Relaxed structures from a DFT study of a free-standing (0001) film of 6 cation layers cut from wurtzite (P63mc) GaN; 2×2 cell, with 2 × (Cl⁻ added on the positive face and H⁺ added on the negative face) per 35 Å² cell

They can include metastable forms, forms that only their symmetry keeps from distorting, and reference structures, such as a clean host or a free molecule. Many lattices were held, and may come from another functional. Learned potentials proposed many of the starting structures, and made any amorphous part.

A film (2 Cl, 24 Ga, 2 H and 24 N atoms), relaxed in r2SCAN+rVV10:
52
Lattice="6.3693 0 0 3.1847 5.516 0 0 0 30.7" pbc="T T F"
H 3.183 1.833 7.009
H 6.368 1.832 7.01
N 3.183 1.856 8.03
N 6.368 1.856 8.031
N 4.775 4.608 8.086
N 7.96 4.608 8.085
Ga 3.183 3.747 8.531
Ga 6.368 3.747 8.531
Ga 1.591 0.881 8.578
Ga 4.775 0.881 8.578
N 1.591 0.944 10.586
N 4.775 0.944 10.586
N 3.183 3.672 10.597
N 6.368 3.672 10.596
Ga 4.776 4.599 11.108
Ga 7.96 4.599 11.108
Ga 3.183 1.855 11.167
Ga 6.368 1.855 11.164
N 3.184 1.845 13.184
N 6.368 1.845 13.179
N 4.776 4.608 13.157
N 7.96 4.608 13.157
Ga 1.59 0.922 13.723
Ga 4.778 0.922 13.723
Ga 3.184 3.694 13.706
Ga 6.368 3.692 13.704
N 3.184 3.692 15.743
N 6.369 3.688 15.741
N 1.588 0.926 15.75
N 4.78 0.926 15.751
Ga 3.184 1.85 16.282
Ga 6.369 1.852 16.294
Ga 4.778 4.604 16.294
Ga 7.959 4.604 16.294
N 3.184 1.85 18.286
N 6.369 1.856 18.339
N 4.783 4.603 18.34
N 7.955 4.603 18.339
Ga 1.605 0.937 18.866
Ga 4.763 0.937 18.866
Ga 3.184 3.673 18.868
Ga 6.369 3.687 18.879
N 1.61 0.94 20.864
N 4.757 0.94 20.862
N 3.184 3.666 20.864
N 6.369 3.687 21.207
Ga 3.184 1.848 21.501
Ga 6.368 1.779 21.457
Ga 4.716 4.641 21.458
Ga 8.021 4.642 21.459
Cl 6.363 0.012 23.342
Cl 3.187 1.852 23.691
